Calculated properties

Crystal & Space group & Functional & D(E) averaged from about 0.4 eV below to about 0.4 eV above E$_{F}$ [states/eV per atom] \\
\hline
SnPb & I-4m2 & MGGAC & 0.512 \\